[rev-vdW-DF2] C(CH2CH3)CH2CH2CH2CH2 ring adsorbed on Al/Ru-terminated RuAl(110) (remark: some starts fell apart, so it may be short-lived): shortest H-Ru distance (adsorbate H, surface Ru) = 1.77 Å, shortest C-Ru distance (adsorbate C, surface Ru) = 2.24 Å, longest C-C bond length in the adsorbate = 1.55 Å, longest C-H bond length in the adsorbate = 1.26 Å
[TASK] V_Ge near the HfO2/Ge(001) interface, 3.2 Å inside the Ge from Ge/HfO2 interface 1 (top (001) face of Ge), site with 4 bonds to Ge (remark: one site in one model; includes a wider rearrangement of the stack; an unsure charge correction; the same calculation in HSE06 missed its lab check): (+2/+1) charge transition level above the Ge VBM = 0.51 eV
[RPBE//rev-vdW-DF2] Mo(PF3) on Si-terminated Mo5Si3(110) (remark: the same calculation in rev-vdW-DF2 missed its lab check; a ligand is bound by another atom than usual): formation energy relative to Mo(s), HF(g), PH3(g) and H2(g) = -0.44 eV
[HSE06 on r2SCAN geometries] a-InGaZnO (In:Ga:Zn = 2:3:1), metal with a share of the trapped electrons at interstitial H (charge -1; with two electrons trapped on metals) (remark: such values missed their lab check, which had only other elements; a learned potential made the glass; some sites may ionize in a larger cell; some sites aren't minima in HSE06; some sites include a lasting rearrangement of the glass; most sites are probably less stable than at charge +1): mean abs(C_Q) of ¹¹⁵In bonded to 5 O (4 sites) = 266 MHz
[r2SCAN+rVV10] capacitor stack at 0 V (film: wurtzite Al0.86B0.14N (0001), both electrodes: N-terminated MoN (0001)), 8 cation planes thick, ordered alloy with zigzag chains of the rarer cation, NiAs-type MoN strained to fit the film, abrupt single-domain model, at the interface that the polarization points toward (remark: not checked against measurements; the electrode is strained by up to 6.4%; an electrode reconstructed): distance along the interface normal from the film's last cations to the 1st electrode layer = 1.73 Å, first-layer buckling of the electrode = 0.11 Å, Bader charge summed over the near half of the electrode, per interface area = -8.44 e/nm², avg. Bader charge, outermost film N = -2.22 e, largest outward offset of the film's N from its terminal cation layer = 0.26 Å
[binary-encounter-Bethe (BEB) theory on G0W0 levels//ωB97X-D3(BJ)] gaseous Mg(allyl)2, name: bis(allyl)magnesium (remark: not checked against measurements): Maxwellian electron-impact ionization rate coefficient at T_e = 2 eV = 1.3e-15 m³/s, Maxwellian electron-impact ionization rate coefficient at T_e = 3 eV = 7.1e-15 m³/s, Maxwellian electron-impact ionization rate coefficient at T_e = 5 eV = 3.6e-14 m³/s, Maxwellian electron-impact ionization rate coefficient at T_e = 10 eV = 1.6e-13 m³/s
[LC-ωPBE-D3(BJ)/SMD//B3LYP-D4] aqueous Si-Ge scission with F⁻ as the etching species (Si(OH)F2-GeH3 cluster for SiGe), with 3 extra explicit water molecules and 1 M etchant, via an associative route other than the lowest route identified (remark: this method missed its lab check; ωB97M-V's barriers for Ge and SiGe are far above those from measured etch rates): activation free energy at 25 °C (largest rise from the reactants or any earlier minimum) = 76.6 kJ mol⁻¹
[r²SCAN] a-InGaZnO (In:Ga:Zn = 1:1:4), O atom (bonded to 1 In, 1 Ga and 1 Zn; to 1 In, 1 Ga and 2 Zn without the defect; 3.19 Å from the defect) at an O vacancy with one H 3.0 Å away (charge -1; as H on metal; the missing O was bonded to 1 In and 2 Zn; the metals nearest to the vacant site are In at 1.5 Å, Zn at 1.7 Å, Zn at 2.6 Å, Ga at 3.1 Å and Zn at 3.1 Å) (remark: not checked against measurements; a learned potential made the glass; metals trap two of the electrons, and in HSE06 such forms are almost never as stable as charge +1; without the cell's charged background, about 0.2 eV higher per unit of positive charge; with the core hole its sign may differ): O 1s binding energy shift in the initial-state approximation, relative to the O mean in the pristine film = -0.13 eV, O 1s BE shift (initial state only, same atom, defective minus pristine) = -0.29 eV